{"compound": "X₁-La₂SiO₅ (101̄)/orthorhombic Ca₂Si (001) heterojunction", "method": "r2SCAN+rVV10 with HSE06 band edges", "E_v(film) - E_v(substrate) [eV]": -4.32, "E_c(film) - E_c(substrate) [eV]": 1.25}
{"compound": "Ru–InAs (100) interface", "method": "r²SCAN", "specific interface energy γ_i [J m-2]": 1.24}
{"compound": "β-W (110) on a zinc-blende ZnTe (110) substrate", "method": "r2SCAN+rVV10", "remark": "this method failed a lab check: work of separation", "work of separation [J m-2]": 2.06}
{"compound": "I4/mmm WSi2(001) on Pm-3m BaSnO3(100)", "method": "r2SCAN+rVV10 with HSE06 band edges", "remark": "this method failed a lab check: a barrier's change between two metals on one substrate", "n-type Schottky barrier [eV]": -0.59, "p-type Schottky barrier [eV]": 3.18}
{"compound": "WSi₂N₄/In2Se3-oct bilayer", "method": "r2SCAN+rVV10", "binding energy between the layers [meV/Å^2]": 16.77, "van der Waals gap [Å]": 3.414, "interface dipole (ID) [eV]": -0.536}
{"compound": "Al in place of Si at the interface of Pt2Si(001) on Si(001)", "system": "1.69×10¹⁴ per cm²", "method": "HSE06", "remark": "an idealized interface; the same calculation in r2SCAN failed its lab check", "change in n-type Schottky barrier height (doped − undoped) [eV]": 0.24}
{"compound": "ML WSe₂ channel with an a-Tb₂O₃ dielectric", "method": "r2SCAN with hybrid band edges", "remark": "a learned potential made the glass; this method failed its lab check; 4f levels left out", "electron injection barrier [eV]": 2.622, "hole injection barrier [eV]": 0.774}
{"compound": "amorphous Al0.6Mg0.4O1.3 on 4H-SiC", "method": "r2SCAN with hybrid band edges", "remark": "a learned potential made the glass", "hole injection barrier [eV]": 2.764}
{"compound": "cubic Mg₂Sn (111) on a cubic CsPbCl₃ (100) substrate", "method": "r2SCAN+rVV10", "work of separation [J m-2]": 0.75, "shortest interatomic distance across the interface [Å]": 2.39, "dipole-induced potential shift at the interface [eV]": -0.52}
{"compound": "β-(Al0.375Ga0.625)2O3/β-(Al0.25Ga0.75)2O3 heterostructure, coherently strained to (2̄01)-oriented β-(Al0.25Ga0.75)2O3", "method": "a dielectric-dependent hybrid + spin-orbit coupling", "remark": "this method failed a lab check: barrier for holes", "E_v(first layer) - E_v(second layer) [eV]": -0.089}
{"compound": "hexagonal MoS₂ (0001) on a cubic CeO₂ (111) substrate", "method": "r2SCAN+rVV10", "work of separation [J m-2]": 0.36, "shortest interatomic distance across the interface [Å]": 2.95, "dipole-induced potential shift at the interface [eV]": 0.06}
{"compound": "Li (110) deposited on C49-type TiSi₂ (010)", "method": "r2SCAN+rVV10", "remark": "this method failed its lab check", "work of separation [J m-2]": 1.79, "W_ad (capped at 2γ_metal) [J m-2]": 1.10, "equilibrium contact angle [deg]": 0}